Calculated properties

In3Au2CoNi4 (Pm, no. 6) by r²SCAN => mean interatomic distance between gold and its 6 nearest neighbouring atoms 2.634 angstrom, mean interatomic distance between cobalt and its 6 nearest neighbouring atoms 2.674 angstrom